TiV5Pt2 [P-4m2] by r2SCAN+rVV10 => volume 14 Å³ per atom
Ba2GaSn6 [Fm-3m] by r2SCAN+SOC (remark: doubtful: it includes the strain energy of another functional's geometry) => enthalpy of formation -0.4 eV atom⁻¹
Rb4TeSSe4 [Cm] by SG4 => m_h* (harmonic average over directions) 1.571 mₑ, modulus of rigidity (Hill average) 8.56 GPa, E_VRH 21.34 GPa, highest Γ-point phonon frequency of the simulation cell 328.0 cm^-1, Hill-averaged Poisson ratio 0.246, aggregate compressional wave velocity V_P 2.503 km/s
KAuBr3 [C2/m], (100) slab, 21.5 Å film by HISS => conduction band minimum below the vacuum level 5.1 eV
Rb2NaRhCl6 [P-3m1] by PET-OMAD-S (machine-learned potential) => enthalpy of formation -1.5 eV atom⁻¹
tribarium tungstate (Ba3WO6) [C2/m], (010) slab, 9.1 Å film by HSE06 => calculated bandgap 3.3 eV
Ti5In [P-62m], (10-10) slab, 17.5 Å film by r2SCAN => work function Φ 3.1 eV
IrNi3CuAl5 [P4mm], (110) slab, 6.2 Å film by r2SCAN => density of electronic states g(E) within roughly 0.2 eV on either side of the Fermi level 0.441 states/eV per atom
TaCuZn2 [P4/mmm], (110) slab, 3.9 Å film by MS1 => density of electronic states g(E) within roughly 0.2 eV on either side of the Fermi level 0.585 states/eV per atom
vacancy-ordered double perovskite Cs2TeBr6 [Fm-3m], (111) surface, 12.6 Å film by r2SCAN => calculated minimum direct band gap 2.487 eV
SrMg5In6 [Cmmm], (010) slab, 14.2 Å film by HSE06 (remark: doubtful: it includes the strain energy of another functional's geometry) => E_surf 0.7 J m-2
HfSnS2Te2 [P3m1], neutral V(Te) (site 2 of 4), 36-atom cell, from the pure elements by optB88-vdW (remark: doubtful: it includes the strain energy of another functional's geometry) => defect formation enthalpy ΔH_f 2.9 eV
La3AgAu [Cmcm] by LDA (remark: doubtful: it includes the strain energy of another functional's geometry) => enthalpy of formation -0.3 eV atom⁻¹
AuAg8In3 [P3m1], neutral In(Ag) (site 3 of 8), 48-atom cell by HSE12 (remark: doubtful) => density of electronic states g(E) within roughly 0.4 eV on either side of the Fermi level 0.201 states/eV per atom
ZrTa2 [P63/mmc], (10-10) slab, 9.6 Å film by r2SCAN+D3(BJ) => calculated bandgap 0.0 eV
LaPdP [P63/mmc], (11-20) slab, 6.3 Å film by SG4 (remark: doubtful: it includes the strain energy of another functional's geometry) => E_surf 1.4 J m-2